Calculated properties

rock-salt NaCl (space group Fm-3m), (110) surface, 4.0 Å film | HSE06@PBE | ionisation energy: 7.59 eV [experimental value: NaCl (Fm-3m): ionisation energy = 8.54 eV (photoelectric threshold)]
Pb5S2Se3 (space group I4/mmm), (100) surface, 4.3 Å film | DFT (PBE) | ionisation energy: 4.72 eV
Si-III, (001)-oriented surface, 13.3-Å-thick slab passivated with hydrogen | rev-vdW-DF2 | ionisation energy: 4.34 eV
hexagonal MgO2Zn (space group P-6m2), (11-20)-oriented surface, t_film = 3.5 Å | HSE06@PBE | ionisation energy: 6.28 eV
cubic BiNa3 (space group Fm-3m), (110)-oriented surface, t_film = 10.7 Å | r2SCAN meta-GGA | ionisation energy: 3.23 eV
MnP-type SV, (100)-oriented surface, t_film = 5.8 Å | DFT (PBE) | ionisation energy: 4.96 eV
rhombohedral AlAsInP (space group R3m), (11-20)-oriented surface, t_film = 8.2 Å | HSE06@PBE | ionisation energy: 5.73 eV
β-NOTa, (001)-oriented surface, t_film = 10.3 Å | DFT (PBE) | ionisation energy: 6.92 eV
anti-CdCl2-type Cs2O, (11-20)-oriented surface, t_film = 6.2 Å | DFT (PBE) | ionisation energy: 2.36 eV
theta-Al2O3, (100)-oriented surface, t_film = 11.6 Å | WC | ionisation energy: 7.07 eV
trigonal MgSSeZn (space group P3m1), (11-20)-oriented surface, t_film = 6.0 Å | DFT (PBE) | ionisation energy: 6.09 eV
rhombohedral PbSeSnTe (space group R3m), (11-20)-oriented surface, t_film = 6.6 Å | DFT (PBEsol) | ionisation energy: 4.43 eV